Simulation summary

Within r²SCAN, the (101) surface of PrCo2In in Pmma (ending in Co over In) is found to have a vacuum work function of 4.11 eV.